Calculated properties

crystal	space group	functional	remark	formation energy from the elements [eV/atom]	experiment
CaPb$_{4}$Te$_{5}$	R$\bar{3}$m	TM	doubtful: it includes the strain energy of another functional's geometry	-0.64	-
MnPt$_{9}$Zr$_{2}$	P4/mmm	DFT-r2SCAN	-	-0.93	-
CaN$_{2}$O$_{8}$Zr	P$\bar{3}$	MACE-MPA-0 (machine-learned potential)	-	-1.34	-
As$_{5}$Ga$_{7}$Sb$_{2}$	R3m	PET-OMAD-S+D3(BJ) (machine-learned potential)	-	-0.19	-
TiSiO$_{4}$ (titanium orthosilicate)	Cmmm	AM05	-	-2.94	-
YRu	Pm-3m	r2SCAN+D3(BJ)-ATM	-	-0.31	-
Cd$_{3}$HgSeTe$_{3}$	P3m1	DFT-PBEsol	-	-0.35	-
CaH$_{2}$ (calcium hydride)	Fm$\bar{3}$m	PET-MAD-S 1.6 (machine-learned potential)	-	-0.64	CaH2 (Pnma): formation enthalpy -181.5 kJ/mol (single crystal, 298 K)
WP	Fm-3m	RPA@r2SCAN	-	0.43	-
Ga2TeSe	P-6m2	rev-vdW-DF2	-	-0.42	-
BGa$_{2}$In$_{3}$Sb$_{6}$	P3m1	r2SCAN+D4	doubtful: it includes the strain energy of another functional's geometry	0.02	-
Pd3Pt	P63/mmc	PET-OMat-S (machine-learned potential)	-	0.00	-
NbPtS$_{6}$Sn	P3m1	rev-vdW-DF2	-	-0.69	-
BiIn$_{2}$S$_{4}$	Imma	DFT-r2SCAN	-	-0.54	-
NiSeTe	P2$_{1}$3	PET-OMat-S (machine-learned potential)	-	-0.20	-
Al$_{6}$Ni$_{5}$	Immm	DFT-PBEsol	-	-0.63	-